{"formula": "Ga_Mo in free-standing monolayer 2H-MoSe2", "xc": "HSE06", "remark": "such sites, shapes and spins missed their lab check", "separation between the Ga atom and its closest neighbour, Se, for q = +1 [Å]": 2.40, "Bader (QTAIM) charge of the Ga atom, q = +1 [e]": 1.09, "separation between the Ga atom and its closest neighbour, Se, for q = 0 [Å]": 2.58, "Bader (QTAIM) charge of the Ga atom, q = 0 [e]": 1.15, "separation between the Ga atom and its closest neighbour, Se, for q = -1 [Å]": 2.55, "Bader (QTAIM) charge of the Ga atom, q = -1 [e]": 1.16}